DFT results

elementary step SiHBr3* + * → SiBr3* + H* on Mo3Si(110) with Si termination
functional: harmonic transition-state theory on r²SCAN+rVV10//rev-vdW-DF2
remark: the same calculation in rev-vdW-DF2 missed its lab check on barriers; the barrier may be too low, as DFT didn't follow the whole path; it probably has a faster way to split
log₁₀ of the forward rate constant k_f (s⁻¹) at 200 °C: 8.0
log₁₀ of the forward rate constant k_f (s⁻¹) at 300 °C: 8.8
log₁₀ of the forward rate constant k_f (s⁻¹) at 400 °C: 9.4
log10 of the reverse reaction rate per site in s⁻¹ at unit coverages and 300 °C: -0.7
log10 of the reactive sticking coefficient at 300 °C: -2.7

a-Si2N2O surface with 1.7 NH2 nm⁻², 3.4 OH nm⁻² and 3.4 NH nm⁻², reaction N-H* + HfCp(NMe2)3 → N-Hf(C5H5)(NMe2)2* + HNMe2 (HfCp(NMe2)3 = (cyclopentadienyl)tris(dimethylamido)hafnium), 1.18 nm² cell
functional: ωB97M-V//r²SCAN+rVV10
remark: r2SCAN+rVV10 missed its lab check on barriers; a lower path may exist; its edge-sharing tetrahedra may be unusually reactive; one patch of a glass that a learned potential made; the slab has a lower form
E_a from the adsorbed state: 0.61 eV
apparent activation energy relative to the separated reactants: -0.42 eV

(101) face of alpha-cristobalite SiO2 carrying 4.9 hydroxyls per square nanometre as single silanols, C atom (in C7H11HfN; bonded to H, 2 C and Hf; one of 5 alike) of the adsorbed product of the step O-Hf(C5H5)(NMe2)2* + H → O-Hf(C5H5)(NMe2)* + HNMe2 (earlier: HfCp(NMe2)3 binds at O-H and loses NMe2 as HNMe2), coverage 0.61 per nm²
functional: PBEsol ΔSCF on r²SCAN+rVV10 geometries
remark: its lab check passed, but had no case like this; the product may have lower forms
C 1s core ionization energy (relative to the vacuum level of the surface with no adsorbate, calibrated using one experimental peak): 289.69 eV

reaction O2* → 2 O* on Ru(0001) precovered with 2.9 tmm per nm², 1.02 nm² cell, tmm: trimethylenemethane
functional: rev-vdW-DF2
remark: this method missed its lab check on clean surfaces' barriers; no saddle, as the path falls straight to the products; the top lies below the separated reactants or products
height of the proposed path's energy maximum above the individually adsorbed products: 3.44 eV

gas-phase reaction TiCp2(OtBu)2 → TiCp2(OtBu) + OtBu
functional: PBE0-D3(BJ)
r(Ti-O), leaving ligand, reactant geometry: 1.829 Å
total Mayer-Wiberg bond order to the leaving ligand: 0.91
relaxed force constant of the dissociating bond: 238 N/m
q_Bader(leaving ligand) in the reactant: -0.59 e
electronic bond dissociation energy without fragment relaxation: 335 kJ mol⁻¹

a-InGaZnO (In:Ga:Zn = 4:1:1), In atom (bonded to 6 O at 2.11 to 2.32 Å), defect-free, quenched sample 3
functional: r²SCAN with semicore states
remark: such values missed their lab check, which had only other elements; a learned potential made the glass
¹¹⁵In C_Q: -237 MHz

a-TiO2 slab with 4.1 surface OH per nm², reaction O-H* + RuCpEt(CO)2 → O-Ru(C5H5)(CO)2* + C2H6 (RuCpEt(CO)2 = dicarbonyl(cyclopentadienyl)(ethyl)ruthenium), 1.46 nm² cell, gas at 10 Pa
functional: transition-state theory on ωB97M-V//r²SCAN+rVV10
remark: not checked against measurements; one patch of a glass that a learned potential made
Arrhenius activation energy for desorption of the gaseous product at 250 °C: 0.24 eV
log10 of the desorption rate constant of the gaseous product in s⁻¹ at 250 °C: 12.0

AlN (wurtzite), Mg content 8.33% and Si content 8.33% of cation sites, (0001) film at +2% biaxial strain, one quasi-random Al40Mg4Si4N48 cell
functional: r²SCAN+rVV10
remark: this method missed its lab check
basal-plane high-frequency permittivity ε_∞,11, 3 ∥ c: 4.28
out-of-plane optical dielectric constant (parallel to c): 4.44

Cl-covered Si(001)-2×1 with rebonded SB steps, reaction SiH3(g) + Cl* → SiH3Cl(g) (abstraction by a radical) at a surface Si atom that is rebonded to a step, 4.73 nm² cell
functional: RPBE//r²SCAN+rVV10
remark: r2SCAN+rVV10 missed its lab check on barriers; a barrierless path may exist
TS energy vs. separated reactants: -0.08 eV
E_b,rev referenced to the adsorbed products: 0.38 eV
overall barrier height, largest energy difference between any state and a later, higher one, counting desorption: 0.04 eV

orthorhombic GeSe, W-on-Ge substitution
functional: hybrid DFT (HSE06)
remark: this charge state isn't settled
nearest-neighbour W–Ge distance, charge state -2: 2.46 Å
distance of the W atom from the lattice site, charge -2: 0.92 Å

Li adatom on free-standing single-layer 1H-MoS2 containing three empty S columns about one ring, where it lands, in a periodic sheet of 75 atoms
functional: HSE06+rVV10 on r²SCAN+rVV10 geometries
HOMO energy relative to the vacuum level on the atom's side: -5.74 eV
energy of the lowest unoccupied state referenced to the atom-side vacuum level: -4.89 eV

(0001) graphite surface, one impact of a neutral 14 eV Ar atom, incident at 45° from the normal, on a line that passes 1.26 Å from C at the top and 0.43 Å from C at the top, slab at 0 K
functional: r²SCAN molecular dynamics
remark: not checked against measurements; one trajectory, not a mean
kinetic energy of the reflected argon atom: 6.06 eV
retained energy fraction of reflected Ar: 43.3 %
polar exit angle θ_f of scattered Ar, measured from the normal: 59 °
θ_scat of reflected Ar (measured from the incident direction): 76 °

cubic CoSi2 in Fm-3m, fluorite-type structure, in uniaxial strain normal to (100), lateral lattice held
functional: DFT (r2SCAN)
remark: run without spin, though a magnetic state lies lower at the highest stress; past the first instability in r2SCAN
volumetric strain at a tensile strain of 27%: 27.0 %
volumetric strain at a tensile strain of 30%: 30.0 %
volumetric strain at a tensile strain of 33%: 33.0 %
volumetric strain at a tensile strain of 36%: 36.0 %
volumetric strain at a tensile strain of 39%: 39.0 %
volumetric strain at a tensile strain of 42%: 42.0 %

the gas-phase dissociation TaF4(OSiMe3) → TaF3(OSiMe3) + F
functional: ωB97M-V//ωB97X-D3(BJ)
remark: not checked against measurements
bond cleavage energy at 0 K: 6.11 eV

BN in F-43m, F on N's site
functional: r²SCAN with HSE06 band edges
remark: such peaks were too low in GaN
vertical emission energy for radiative hole capture by the +1 state: 3.65 eV

amorphous In-Ga oxide (In:Ga = 1:2), In atom (neighbours O at 2.05, 2.12, 2.18, 2.21, 2.30 and 2.55 Å; nearest metal Ga at 3.15 Å; 5.31 Å from the defect) at an O vacancy holding one H (charge 0; as H on metal; the missing O was bonded to 1 In and 3 Ga; nearest metals Ga at 2.1 Å, In at 2.1 Å, Ga at 2.3 Å, Ga at 2.4 Å and Ga at 3.3 Å)
functional: DFT (r2SCAN)
remark: not checked against measurements; a learned potential made the glass; this method's Ga and In couplings were 30 to 70% too small in two measured radicals; the isotropic part lacks core polarization; this form is never the stable one in HSE06
¹¹⁵In isotropic hyperfine coupling constant: 29.6 MHz
smallest-magnitude principal value of the ¹¹⁵In hyperfine tensor: 28.3 MHz
¹¹⁵In hyperfine coupling tensor principal component (intermediate in magnitude): 28.5 MHz
¹¹⁵In hyperfine coupling tensor principal component (largest in magnitude): 31.9 MHz

one Cr atom on free-standing pristine monolayer 1H-WSe2
functional: rev-vdW-DF2 on r²SCAN+rVV10 geometries
remark: the same calculation in r2SCAN+rVV10 missed its lab check
E_bind at the most favourable binding site, free-atom reference, positive when bound: 0.89 eV
E_TS (through-sheet penetration, free atom = 0): 1.11 eV

monoclinic Hf0.5Zr0.5O2, space group P21/c, with Ga on 12.5% and Ta on 12.5% of cation sites, stress-free, one quasi-random Hf12Zr12Ga4Ta4O64 cell
functional: hybrid DFT (HSE06)
remark: not checked against measurements
smallest pseudocubic lattice constant: 5.088 Å
second-longest pseudocubic lattice parameter: 5.099 Å
max(a_pc, b_pc, c_pc): 5.315 Å

gas-phase oxidative addition Ir(EtCp) + HI → IrH(EtCp)I
functional: r²SCAN-D4//ωB97X-D3(BJ)
remark: the same calculation in ωB97M-V missed its lab check on activation energies; strong spin-orbit coupling is left out
ΔH‡ (298 K, triplet path, vs. separated reactants): -104.5 kJ mol⁻¹

gas-phase dissociative ionization e⁻ + InH(OiPr) → InH⁺ + OiPr + 2 e⁻
functional: ωB97M-V//ωB97X-D3(BJ)
remark: not checked against measurements
0 K thermochemical threshold energy: 9.89 eV

interstitial O atom in the vicinity of the a-Al2O3/a-InGaZn4O7 interface, 2.5 Å into the amorphous InGaZn4O7 from interface 2, bonded to 3 In at charge 0, bonded to 3 In at charge -2
functional: hybrid DFT (HSE06)
remark: one site in one model; this method missed its lab check
Fermi contact coupling of 17O at the atom carrying the most spin, charge state -1: -53.7 MHz

FE BaTiO3 (tetragonal, P4mm, (001) orientation) contacted on both sides by TiN(001) electrodes shorted together, 16 cation planes thick, ending in TiO2 below and BaO above, rock-salt TiN strained to fit the film, abrupt single-domain model
functional: r²SCAN+rVV10
remark: not checked against measurements
lower principal value of the electrode's lattice-mismatch strain when fitted to the film (positive if stretched): -6.1 %
algebraically larger principal strain of the electrode made commensurate with the film (compression negative): -6.1 %

homogeneous gas reaction in which Co(CO)2(NO) oxidatively adds CH3OH to afford CoH(CH3O)(CO)2(NO)
functional: ωB97X-D3(BJ)
remark: spin-contaminated
Co Hirshfeld charge (first reactant): 0.10 e

CH3Cl adsorbed on Rh(111)
functional: detailed balance with unit sticking on optB88-vdW//rev-vdW-DF2
remark: the same calculation in rev-vdW-DF2 missed its lab check on binding energies
desorption rate constant at 200 °C, log10(k/s⁻¹): 8.9
desorption rate constant at 300 °C, log10(k/s⁻¹): 9.9
desorption rate constant at 400 °C, log10(k/s⁻¹): 10.6